DFT-r2SCAN predicts that LaMgYZn in P4mm has an imaginary part of the interband dielectric function at 0.5 eV of 70, an imaginary part of the interband dielectric function at 0.75 eV of 45, an imaginary part of the interband dielectric function at 1 eV of 37, an imaginary part of the interband dielectric function at 1.25 eV of 32, an imaginary part of the interband dielectric function at 1.5 eV of 26 and an imaginary part of the interband dielectric function at 2 eV of 18.
DFT-r2SCAN gives Sr2Pd3AlSn4 in P-4m2 a CIELAB lightness of 74, an a* of 7, a CIELAB yellow-blue coordinate b* of 3 and a colour coordinate C* (CIELAB) of 8.
DFT-r2SCAN predicts that AgNi4Pd5 in P4/mmm has a Ni 3d partial density of states at the Fermi level per eV per Ni atom of 1.58, a Pd 4d partial density of states at the Fermi level per eV per Pd atom of 0.68 and an Ag 4d partial density of states at the Fermi level per eV per Ag atom of 0.065.
DFT-r2SCAN gives AuCoSc2 in P4/mmm an abs(C_Q) for Co of 14.6 MHz and a highest nuclear quadrupole resonance frequency of cobalt of 3.14 MHz.
DFT-r2SCAN gives Ac2CO5 in Cmcm an energy separation between the two highest valence bands of 0.00 eV.
DFT-r2SCAN gives AlN3Ti4 in P63/mmc an absorption cross section per particle volume (C_abs/V) for a small sphere immersed in water, 400 to 700 nm of 19 μm²/μm³ and an absorption cross section per particle volume (C_abs/V) for a small sphere immersed in water, 700 to 1350 nm of 3.7 μm²/μm³.
DFT-r2SCAN predicts that Y7Ir3 in P63mc has a Bader volume averaged over Y sites of 20.7 Å3 and a Bader volume averaged over Ir sites of 38.7 Å3.
DFT-r2SCAN predicts that As2Si2Y5 in Cmce has an unscreened Drude plasma energy of 2.12 eV, a smallest principal Drude plasma energy ħω_p of 1.65 eV, an energy of the lowest plasmon mode of 15.27 eV, a solar absorptance at zero transmittance of 58 %, a visible light transmittance of a 10 nm film of 34 % and a width of the photon-energy range with hyperbolic dispersion of 0.00 eV.
r2SCAN+rVV10 gives C13H8Cl2N6O2 in P-1 a cell volume per atom of 11 A^3/atom.
DFT-r2SCAN predicts that Ca7N2Sb3 in Cmmm has a real permittivity ε′ at 633 nm of 7.1 and an optical dielectric constant (imaginary part, 633 nm) of 2.3.
DFT-r2SCAN gives STa6 in P-1 a second-order elastic constant C24 of -4.5 GPa, a second-order elastic constant C25 of 14.9 GPa, a second-order elastic constant C26 of -8.0 GPa, a second-order elastic constant C34 of 5.5 GPa, a second-order elastic constant C35 of -22.1 GPa and a second-order elastic constant C36 of 6.3 GPa.
r2SCAN+rVV10 shifted to the HSE06 gap gives BrClSb2Se2 in P3m1 a calculated offset of the absorption onset above the band gap of 0.16 eV, a direct-transition absorption onset at α = 10 × 10⁴ cm⁻¹ of 2.39 eV, an absorption coefficient at 589 nm from direct transitions of 5.1 per μm and a photovoltaic efficiency limit of a 0.5 μm film from direct optical transitions of 27.2 %.
DFT-r2SCAN predicts that Ag3AlIn in P21/c has a minimum Ag–Al interatomic distance of 2.80 Å and a minimum Ag–In interatomic distance of 2.86 Å.
DFT-r2SCAN gives Ag3Mg9Y in C2/m a Bader volume averaged over Y sites of 21.6 Å3, a Bader volume averaged over Mg sites of 11.7 Å3 and a Bader volume averaged over Ag sites of 49.6 Å3.
DFT-r2SCAN gives InNi4Si in Pmc21 an average Ni Bader charge of -0.25 e, an average In Bader charge of 0.47 e and an average Si Bader charge of 0.52 e.
r2SCAN+rVV10 gives Ca2PoI2 in P-3m1 an in-plane electron effective mass m*_ab of 0.45 m₀ and an electron effective mass along [001] of 0.84 m₀.
DFT-r2SCAN gives AgPd4Zn3 in Pmmm (remark: metallic, and in good metals electrons carry most of the heat) a ratio of bulk modulus to shear modulus of 3.28, a longitudinal sound velocity of 4.54 km/s, a transverse elastic wave velocity v_t of 2.11 km/s, an average sound velocity of 2.38 km/s, a Debye temperature θ_D of 290 K and an amorphous limit of the lattice thermal conductivity of 0.82 W/m-K.
DFT-r2SCAN predicts that In3La10Sb3 in P-62m has a V_zz at the In nucleus of 2.83 ×10²¹ V/m², an indium electric field gradient (EFG) asymmetry parameter of 0.32, an abs(C_Q) for In of 52.9 MHz, a highest nuclear quadrupole resonance frequency of indium of 8.74 MHz, a V_zz at the Sb nucleus of -6.42 ×10²¹ V/m² and an antimony electric field gradient (EFG) asymmetry parameter of 0.87.
DFT-r2SCAN gives NiAuIn2 in Imm2 a plasma frequency ω_p of 6.47 eV, an rms electron group velocity at E_F of 8.47 ×10⁵ m/s, a bulk resistivity × electron mean free path of 10.6 ×10⁻¹⁶ Ω m², a minimum plasma frequency of 5.73 eV, an ω_p,max of 7.30 eV and a ρ_0λ along the best axis of 8.94 ×10⁻¹⁶ Ω m².
DFT-r2SCAN gives Ni2Sc2Ti in Immm a distance between nearest nickel atoms of 2.37 Å, a minimum Ti–Ni interatomic distance of 2.45 Å and a minimum Sc–Ni interatomic distance of 2.77 Å.
DFT-r2SCAN predicts that Ga8InMg3 in P3m1 has an imaginary part of the interband dielectric function at 3 eV of 7.8 and an imaginary part of the interband dielectric function at 5 eV of 1.6.
DFT-r2SCAN gives Sc2Hf5Zr5 in C2/m an unscreened Drude plasma energy of 3.69 eV, a smallest principal Drude plasma energy ħω_p of 3.38 eV, an energy of the lowest plasmon mode of 16.15 eV, a plasmonic FOM (−Re ε/Im ε) at 633 nm of 0.36, a solar absorptance at zero transmittance of 38 % and a visible light transmittance of a 10 nm film of 30 %.
DFT-r2SCAN gives RhAl3 in P63/mmc an incompressibility of 148 GPa.
r2SCAN+rVV10 predicts that Nb2Se8Te in I422 has a cell volume per atom of 26 A^3/atom.
r2SCAN+rVV10 predicts that CaAl2(NH2)8 in Pc has a formation energy from the elements of -0.6 eV per atom.
r2SCAN+U gives ZnMn2(PO4)2·H2O in P21/c an average Zn Bader charge of 1.40 e, an average Mn Bader charge of 1.61 e, an average H Bader charge of 0.64 e, an average P Bader charge of 3.87 e and an average O Bader charge of -1.52 e.
DFT-r2SCAN predicts that GaRu3Y4 in P4/mmm has an occupation n_4d per Y atom of 2.0, a DOS-weighted average of E − E_F over occupied Y 4d states of -2.00 eV, an occupation n_4d per Ru atom of 7.5, a DOS-weighted average of E − E_F over occupied Ru 4d states of -1.65 eV, an occupation n_4s per Ga atom of 1.2 and a DOS-weighted average of E − E_F over occupied Ga 4s states of -6.54 eV.
r2SCAN+rVV10 predicts that Au2SiTe3 in Imm2 has an incompressibility of 60 GPa.
r2SCAN+rVV10 predicts that C2H7BF4N4O in P21/c has a V_zz at the B nucleus of 0.37 ×10²¹ V/m², a boron electric field gradient (EFG) asymmetry parameter of 0.52, an abs(C_Q) for B of 0.367 MHz, a highest nuclear quadrupole resonance frequency of boron of 0.191 MHz, a V_zz at the O nucleus of -12.6 ×10²¹ V/m² and an oxygen electric field gradient (EFG) asymmetry parameter of 0.77.
DFT-r2SCAN predicts that YMgCo4 in F-43m has a reflectivity at 450 nm of 55 %, a reflectivity at 550 nm of 61 %, a reflectivity at 633 nm of 67 % and a reflectivity at 650 nm of 68 %.
DFT-r2SCAN predicts that PRhY in I41md has a density of electronic states at ε_F of 0.44 per eV per atom.
DFT-r2SCAN predicts that MnNaS2 in Pmn21 has an electron m* (∥ a) of 0.42 m₀, an electron effective mass along b of 2.0 m₀ and an electron effective mass along [001] of 21 m₀.